Calculated properties

* monoclinic Ru2O5 (C2/c): r²SCAN plasma frequency 0.47 eV, rms Fermi velocity 1.56 ×10⁵ m/s, resistivity times mean free path 406 ×10⁻¹⁶ Ω m², lowest plasma frequency 0.28 eV, highest plasma frequency 0.66 eV, resistivity times mean free path along best axis 227 ×10⁻¹⁶ Ω m²
* monoclinic La2FeC2 (C2/m): r²SCAN states at the Fermi level 0.35 per eV per atom
* Li2AuBi (F-43m): r²SCAN shear modulus 14.2 GPa, Young's modulus 39.1 GPa, Poisson ratio 0.38, density 9.10 g/cm³, hydrostatic bulk modulus 53.3 GPa, universal anisotropy index 7.9
* cubic antiperovskite MgNi3C: r²SCAN interband ε2 (0.5 eV) 64, interband ε2 (0.75 eV) 53, interband ε2 (1 eV) 30, interband ε2 (1.25 eV) 16, interband ε2 (1.5 eV) 12, interband ε2 (2 eV) 15